Simulation summary

r²SCAN gives a Σ11(332) GB in Cu with interstitial O (site 2) and substitutional S (compressed site) a grain boundary segregation energy per defect of -0.548 eV, a specific grain-boundary energy of 0.203 J/m², an excess volume V_ex of 0.963 angstrom and a specific grain boundary resistance of 0.7284 fΩ m².